First-principles data

| compound | symmetry | case | method | remark | result |
|---|---|---|---|---|---|
| dissociation of adsorbed cyclo[CCH(O)CHCHCH] into cyclo[CCCH(O)CHCH]* and H* on Ru(10-15) | - | - | RPBE//rev-vdW-DF2 | - | activation barrier from the adsorbed reactant 0.49 eV |
| orthorhombic (oIII, Pca2_1) Hf₀.₂₅Zr₀.₇₅O₂ with 4.69% of its oxygen sites left vacant without charge compensation | - | 0 GPa, Zr₂₄Hf₈O₆₁ quasirandom supercell, single configuration | r2SCAN+rVV10 | not checked against measurements | calculated band gap (counting any defect levels) 1.55 eV |
| Sr-Ge co-doped wurtzite GaN with 8.33% Sr and 8.33% Ge on the cation sites | - | 0 GPa, Ga₄₀Sr₄Ge₄N₄₈ quasirandom supercell, single configuration | r2SCAN | not checked against measurements | static permittivity perpendicular to c (at fixed strain) 10.53; static permittivity along c (at fixed strain) 11.89 |
| Al₃N₄Y | #8 | B on the Al site, ordered compound, not a random alloy, Wyckoff site 2a, 4 × N at d_avg = 1.92 Å, Δμi = 0 for every element i (relative to the pure element) | r2SCAN with HSE06 band edges | not checked against measurements | formation energy with Fermi level in mid gap 1.95 eV; most stable charge with Fermi level in mid gap 0.00 e |
| reaction Rh(C2H4)2(acac)* → Rh(CH3C(O)CHC(CH2)O)(C2H4)2* + H* on Rh(111) precovered with 23.5 B per nm² | - | 1.57 nm² cell, acac: acetylacetonate | rev-vdW-DF2 | this method missed its lab check on clean surfaces' barriers; an adsorbed state may be short-lived; the layer has a lower arrangement that the search missed; the search may have missed a lower arrangement of the layer | activation barrier from the adsorbed reactant 1.24 eV |
| rutile (O₂Ti) | - | F at an interstitial site | HSE06 | a lower state may be missing; this method missed its lab check | lowest stable charge -1 e |
| the reaction MoO(NH2)Cl* → MoOCl* + NH2* on Mo/N-terminated β-Mo2N(001) | - | - | optB88-vdW//rev-vdW-DF2 | the same calculation in rev-vdW-DF2 missed its lab check | activation barrier from the adsorbed reactant 0.62 eV |
| the aqueous cleavage of the Si-O bond of Si(OH)3-OSn(OH)3 (a cluster model of a silicate of Sn) by H3PO4 | - | 3 further explicit waters, etchant at 1 mol/L, associative path | ωB97M-V/C-PCM//B3LYP-D4 | this method missed its lab check; includes the metal's uptake of water; the metal may hold too few waters; forms with a further bridge, which can be much lower, were left out | Gibbs energy of the fourth intermediate relative to the separated reactants (adduct, 25 °C) 9.8 kJ/mol; Gibbs energy of the product complex relative to the separated reactants (25 °C) -37.3 kJ/mol |
| O-substituted wurtzite AlN (anion-site fraction 6.25%) with compensating cation vacancies (cation-site fraction 2.08%) | - | film orientation: (0001), biaxial strain: -2%, cell: Al₄₇N₄₅O₃ | LDA | not checked against measurements | longitudinal sound speed along c at open circuit 11.23 km/s |
| δ-Ni₂Si | - | single-crystalline, (010) top surface, in-plane current with I ⟂ [100], specularity parameter p = 0 at all surfaces | r2SCAN + a Boltzmann size-effect model | not checked against measurements; its bulk resistivity comes from a calculation that missed its lab check | square-wire resistivity at 295 K (5 nm wide) 44.1 μΩ cm; square-wire resistivity at 295 K (10 nm wide) 31.9 μΩ cm; square-wire resistivity at 295 K (20 nm wide) 25.8 μΩ cm |
| α-quartz O₂Si | - | As on the Si site, charge 0, spin 1/2, about C2 symmetry, nucleus: O with 1 Si at 1.63 Å and 1 As at 1.74 Å, 1.74 Å from the atom with the most spin, mean of 2 alike | PBEsol on HSE06 geometries | this charge is never the stable one | isotropic ¹⁷O hyperfine coupling a -27.5 MHz; axial ¹⁷O hyperfine coupling b (A∥ = a + 2b) -8.03 MHz; quadrupole coupling eQVzz/h of ¹⁷O -7.45 MHz; net spin on the atom (in its Voronoi cell) 0.046 electrons |
| a single Ir adatom on two layers of pseudomorphic Ru on Ir(111) | - | - | RPBE | not checked against measurements; the added element's arrangement is assumed | hopping diffusion barrier in the easiest direction 0.577 eV |
| aqueous-phase Si–O bond cleavage by H2O in the SiF₃-OGe(OH)₃ model cluster for the oxide of SiGe | - | associative mechanism, in pure water, 3 extra water molecules treated explicitly | r2SCAN-D4/SMD//B3LYP-D4 | this method missed its lab check | Gibbs energy barrier at 25 °C (largest rise from the reactants or any minimum reached first) 27.9 kJ/mol; log10 of the Eyring rate per bond in s⁻¹ (25 °C, in pure water) 7.9 |
| N-doped antipolar Pbca ZrO₂ (6.25% of anion sites) with charge-compensating vacancies on 3.12% of the O sites | - | Zr₃₂O₅₈N₄ supercell, zero stress | HSE06 on r2SCAN+rVV10 geometries | not checked against measurements; the polar phase is strongly distorted; a more distorted form of the stress-free polar phase is lower | highest filled level relative to the polar Pca21 phase's (aligned at the anions) -0.25 eV; lowest empty level relative to the polar Pca21 phase's (aligned at the anions) -0.22 eV |
| the reaction HCN* → CH* + N* on Al/Rh-terminated RhAl(110) | - | - | rev-vdW-DF2 | - | C-N distance in the transition state (breaking bond) 2.10 Å; magnitude of the transition state's imaginary frequency (rigid slab) 348 cm-1; net Bader charge on the adsorbate in the transition state -1.89 e; zero-point correction to the forward barrier -0.06 eV |
| β-Si₃N₄(0001) (6.0 NH₂/nm², 6.0 NH/nm²) | - | N atom (in C2H11AlHfN3; bonded to H, Al and Hf; donating an H bond to N) of the adsorbed product of the step Hf-N-H* + AlMe3 → Hf-N-AlMe2* + CH4 (earlier: HfCl4 binds at N-H and loses Cl as HCl, then NH3 replaces the grafted group's Cl with NH2, releasing HCl (three times)), at a coverage of 0.67/nm² | HSE06 ΔSCF on r2SCAN+rVV10 geometries | its lab check passed, but had no case like this; the product may have lower forms | core-level N 1s binding energy (from the vacuum level of the adsorbate-free surface, calibrated to one measured line) 399.36 eV; core-level N 1s binding-energy shift (relative to the substrate's own line) -1.08 eV |
| amorphous In-Ga-Zn oxide (In:Ga:Zn = 4:1:1) | - | O atom (bonded to 3 In and 1 Zn; 2.82 Å from the defect) at an O vacancy holding one H (charge -1; as H on metal; the missing O was bonded to 3 In and 1 Ga; nearest metals In at 2.2 Å, In at 2.2 Å, Ga at 2.6 Å, In at 2.9 Å and In at 3.0 Å) | r2SCAN | not checked against measurements; a learned potential made the glass; metals trap two of the electrons, and in HSE06 such forms are almost never as stable as charge +1; includes a lasting rearrangement of the glass; without the cell's charged background, about 0.2 eV higher per unit of positive charge; with the core hole its sign may differ | initial-state O 1s binding-energy shift (relative to its element's mean in the defect-free film) 0.38 eV; initial-state O 1s binding-energy shift (relative to the same atom without the defect) -0.04 eV |
| H-Si(100) surface (2×1, 1 H on each dimer atom) | - | etch step H2O2(g) → H2O (near the surface, with no covalent bond to it) + O (on a further Si and its neighbour Si), with the surface's Si-Si parted (the first reaction of H2O2 near the Si-Si dimer bond of (*Si)2(*SiH)SiH; biaxially strained by +2%), 1.23 nm² supercell | HSE06-D3(BJ)//r2SCAN+rVV10 | its k-points omit Γ, so the gap may be too wide | calculated gap of the thin slab with its surface states (before the step) 2.08 eV; highest occupied level of the slab (before the step, relative to vacuum) -5.67 eV; lowest unoccupied level of the slab (before the step, relative to vacuum) -3.59 eV; calculated gap of the thin slab with its surface states (at the transition state) 1.36 eV; calculated gap of the thin slab with its surface states (with the products adsorbed) 2.19 eV |
| a regular Al-O bond near the interface of amorphous Al2O3 on amorphous In3GaZn2O8 | - | 2.8 Å into the amorphous Al2O3 from interface 2, total charge 0, reaction: Al-O + H2O → Al-OH + H-O | HISS | one path at one site in one model; the bonds that change differ from those named; may include a change elsewhere in the stack; not checked against measurements | energy of the initial state relative to the neutral site alone and H2O in the gas 0.10 eV; energy of the transition state relative to the neutral site alone and H2O in the gas 0.52 eV; energy of the final state relative to the neutral site alone and H2O in the gas 0.31 eV |
| GaN (P63mc) with Ge on 1.39% of the N sites (6.1×10²⁰ cm⁻³) | - | periodic array of neutral dopants, at the undoped r2SCAN lattice, no spin-orbit coupling | LAK on r2SCAN geometries | not checked against measurements | calculated mean energy of the lowest minority-spin impurity band in the gap (above the valence band edge) 0.88 eV; calculated bottom of the lowest minority-spin impurity band in the gap (above the valence band edge) 0.84 eV; calculated top of the lowest minority-spin impurity band in the gap (above the valence band edge) 0.90 eV; filling of the lowest minority-spin impurity band in the gap 100 %; share on Ge of the lowest minority-spin impurity band in the gap 29 %; share on Ge's neighbors of the lowest minority-spin impurity band in the gap 24 % |
| the reaction SiHCl2* → SiCl2* + H* on Si-terminated tetragonal WSi2(112) | - | - | harmonic transition-state theory on rev-vdW-DF2 | this method missed its lab check on barriers | log10 of the forward rate constant in s⁻¹ (200 °C) 6.8; log10 of the forward rate constant in s⁻¹ (300 °C) 7.7; log10 of the forward rate constant in s⁻¹ (400 °C) 8.4; log10 of the backward rate constant in s⁻¹ (300 °C, per site at unit coverages) 5.1 |
| *CH₂CCH → *CHCCH + *H over Mo(321) | - | - | rev-vdW-DF2 | not checked against measurements | reaction energy (each species adsorbed separately) -0.40 eV |
| gas-phase dissociative electron attachment e⁻ + ZnH(NMe2) → ZnH⁻ + NMe2 | - | - | CCSD(T)//ωB97X-D3(BJ) | not checked against measurements | thermochemical threshold energy at 0 K 2.36 eV |
| intermediate of the gas-phase ligand exchange Mo(CH2CHCH2)Cp(CO)2 + BH3 → MoHCp(CO)2 + BH2CH2CHCH2 | - | on the singlet surface, new bonds made with the old ones still present | ωB97X-D3(BJ) | - | B-C distance (bond that the reaction forms) 1.62 Å; B-C Mayer bond order (bond that the reaction forms) 0.99 |